Simulation summary

antipolar orthorhombic ZrO₂ (Pbca) with 12.5% of the cations replaced by La and 6.25% of the anions by F, fully relaxed Zr₂₈La₄O₆₀F₄ supercell, one special quasi-random structure by r2SCAN+rVV10 (remark: not checked against measurements) => energy relative to the polar Pca21 phase -3.5 meV per formula unit
monoclinic (P21/c) HfO2 with Y on 12.5% of the cation sites and compensating vacancies on 3.12% of the O sites, with the dopants filling adjacent cation planes in turn, normal to the polar phase's a axis, Hf₂₈Y₄O₆₂ cell at its equilibrium lattice parameters by HSE06 on r2SCAN+rVV10 geometries (remark: not checked against measurements) => energy relative to the polar Pca21 phase -47.5 meV per formula unit